optPBE-vdW run on HfPdNiAl (space group P-3m1, trigonal) finished: V/N = 16 A^3/atom
AM05+U run on LaNi2Ga (space group P63/mmc, hexagonal) finished: average DOS within approximately ±0.2 eV of the Fermi level = 0.739 states/eV per atom
r2SCAN+D3(BJ) run on Hf2Sn3Te10 (space group P-3m1, trigonal) finished: average DOS within approximately ±0.4 eV of the Fermi level = 0.290 states/eV per atom
HSE06 run on TiNb2Cd (space group P42/mmc, tetragonal) finished: ΔEf = 0.1 eV per atom